* gas-phase dissociative ionization e⁻ + WF5(NEtMe) → WF5⁺ + NEtMe + 2 e⁻: B2GP-PLYP-D3(BJ)//ωB97X-D3(BJ) (remark: not checked against measurements) thermochemical onset at 0 K 12.34 eV
* the gas-phase dissociative ionization e⁻ + Ru(C6H6)(cod) → Ru(C6H6) + cod⁺ + 2 e⁻, cod: 1,5-cyclooctadiene: r²SCAN-D4//ωB97X-D3(BJ) (remark: not checked against measurements; the double hybrid and the other functionals disagree) thermochemical onset at 0 K 12.08 eV
* gas-phase ion-pair formation e⁻ + GeH(NMe2) → Ge(NMe2)⁺ + H⁻ + e⁻: PBE0-D3(BJ)//ωB97X-D3(BJ) (remark: not checked against measurements) thermochemical onset at 0 K 8.75 eV
* the gas-phase dissociative electron attachment e⁻ + SnCl3(NHMe) → SnCl3 + NHMe⁻: r²SCAN-D4//ωB97X-D3(BJ) (remark: not checked against measurements) thermochemical onset at 0 K 2.19 eV
* gas-phase dissociative ionization e⁻ + SiCl2(NMe3) → SiCl2⁺ + NMe3 + 2 e⁻: PBE0-D3(BJ)//ωB97X-D3(BJ) (remark: not checked against measurements) thermochemical onset at 0 K 10.67 eV
* gas-phase ion-pair formation e⁻ + NiF(dmap) → NiF⁻ + dmap⁺ (rearranged) + e⁻, dmap: 1-dimethylamino-2-propoxo: r²SCAN-D4//ωB97X-D3(BJ) (remark: not checked against measurements; a ground state's spin is unsure) thermochemical onset at 0 K 8.19 eV
* gas-phase ion-pair formation e⁻ + SiMe(NC4H8) → Si(NC4H8)⁺ + CH3⁻ + e⁻, ligand: pyrrolidino: B2GP-PLYP-D3(BJ)//ωB97X-D3(BJ) (remark: not checked against measurements) thermochemical onset at 0 K 9.25 eV
* the gas-phase dissociative electron attachment e⁻ + Sc(SiH3)Cl2 → ScCl2 + SiH3⁻: ωB97M-V//ωB97X-D3(BJ) (remark: not checked against measurements; unsure, as CCSD(T) disagrees) thermochemical onset at 0 K 0.91 eV
* gas-phase dissociative electron attachment e⁻ + Hf(OMe)4(PH3) → Hf(OMe)3(PH3) + OCH3⁻: r²SCAN-D4//ωB97X-D3(BJ) (remark: not checked against measurements) thermochemical onset at 0 K 3.34 eV
* gas-phase ion-pair formation e⁻ + ZrCl3(SMe) → ZrCl2(SMe)⁺ + Cl⁻ + e⁻: ωB97M-V//ωB97X-D3(BJ) (remark: not checked against measurements) thermochemical onset at 0 K 8.63 eV
* gas-phase reaction e + CoF3 → CoF2 + F⁺ + 2e: r²SCAN-D4//ωB97X-D3(BJ) (remark: not checked against measurements) thermochemical onset at 0 K 21.20 eV
* gas-phase dissociative electron attachment e⁻ + SiCpH2 → SiH2⁻ + Cp: B2GP-PLYP-D3(BJ)//ωB97X-D3(BJ) (remark: not checked against measurements) thermochemical onset at 0 K 1.10 eV
* ZrF2Cl⁺ + Cl + 2e⁻ channel in electron ionization of gaseous ZrF2Cl2: ωB97M-V//ωB97X-D3(BJ) (remark: not checked against measurements) thermochemical onset at 0 K 12.90 eV
* gas-phase ion-pair formation e⁻ + MnMe(CO)2 → Mn(CO)2⁺ + CH3⁻ + e⁻: PBE0-D3(BJ)//ωB97X-D3(BJ) (remark: not checked against measurements) thermochemical onset at 0 K 8.77 eV
* electron-attachment-induced fragmentation of vapor-phase PtO2 into PtO⁻ and neutral O: PBE0-D3(BJ)//ωB97X-D3(BJ) (remark: not checked against measurements) thermochemical onset at 0 K 2.39 eV
* H⁻ production by DEA to gas-phase GaH2(AsH3) with GaH(AsH3) as the neutral fragment: ωB97M-V//ωB97X-D3(BJ) (remark: not checked against measurements) thermochemical onset at 0 K 1.00 eV
* gas-phase OH⁺ formation via e⁻ + WF5(OH) → WF5 + OH⁺ + 2e⁻: r²SCAN-D4//ωB97X-D3(BJ) (remark: not checked against measurements) thermochemical onset at 0 K 17.39 eV
* VBr⁺ + O + 2e⁻ channel in electron ionization of gaseous VOBr: r²SCAN-D4//ωB97X-D3(BJ) (remark: not checked against measurements; an electronic state is unsure) thermochemical onset at 0 K 13.87 eV
* gas-phase dissociative electron attachment e⁻ + W(CO)4(CNMe) → W(CO)3(CNMe)⁻ + CO, CNMe: methyl isocyanide: PBE0-D3(BJ)//ωB97X-D3(BJ) (remark: not checked against measurements) thermochemical onset at 0 K 0.42 eV
* gas-phase ion-pair formation e⁻ + SiF3(OMe) → SiF3⁻ + OCH3⁺ (rearranged) + e⁻: B2GP-PLYP-D3(BJ)//ωB97X-D3(BJ) (remark: not checked against measurements) thermochemical onset at 0 K 10.24 eV
* the gas-phase dissociative ionization e⁻ + Mg(OEt) → Mg⁺ + OEt + 2 e⁻: B2GP-PLYP-D3(BJ)//ωB97X-D3(BJ) (remark: not checked against measurements; a structure keeps a stray imaginary mode) thermochemical onset at 0 K 10.08 eV
* gas-phase ion-pair formation e⁻ + CoCl2(py) → CoCl(py)⁺ + Cl⁻ + e⁻, py: pyridine: r²SCAN-D4//ωB97X-D3(BJ) (remark: not checked against measurements) thermochemical onset at 0 K 7.15 eV
* the gas-phase dissociative electron attachment e⁻ + SiF2ClBr → SiF2Cl⁻ + Br: ωB97M-V//ωB97X-D3(BJ) (remark: not checked against measurements) thermochemical onset at 0 K 1.38 eV
* gas-phase dissociative ionization e⁻ + MnMe → Mn⁺ + CH3 + 2 e⁻: CCSD(T)//ωB97X-D3(BJ) (remark: not checked against measurements; a ground state's spin is unsure) thermochemical onset at 0 K 8.73 eV